DFT results

Compound; Space group; Case; Theory; Result
FeI4Li; I-4; -; PET-OMat-S (machine-learned potential); elastic Debye temperature θD 72.87 K
CdPbF6; R-3; -1.5% biaxial strain in the (0001) plane; DFT (r2SCAN); lowest ω_opt(Γ) (< 0 if imaginary) 86.89 cm-1